gas-phase reaction CrO2(NMe2)2 → CrO2H(NMe2) + MeN=CH2 | PBE0-D3(BJ) (remark: not checked against measurements) | enthalpy change of the reaction at 298 K: 157.4 kJ/mol | reaction entropy at a temperature of 298 K and a pressure of 1 bar: 175 J/(mol K)
TiCl$_4$ + Si$_2$Cl$_6$ → Ti(SiCl$_3$)Cl$_3$ + SiCl$_4$ (silylation, gas phase) | PBE0-D3(BJ)//ωB97X-D3(BJ) (remark: not checked against measurements) | ΔH of reaction at 298 K: 68.0 kJ/mol
gas-phase reaction ZnEt2 + H2S → ZnEt(SH) + C2H6 | CCSD(T)//PBE0-D3(BJ) (remark: not checked against measurements) | enthalpy change of the reaction at 298 K: -118.0 kJ/mol
the gas-phase oxidative addition W(CO)5 + CH3OH → WH(CH3O)(CO)5 | PW6B95-D3(BJ)//ωB97X-D3(BJ) (remark: the same calculation in ωB97M-V missed its lab check on transition metals' reaction enthalpies) | ΔH of reaction at 298 K: 10.1 kJ/mol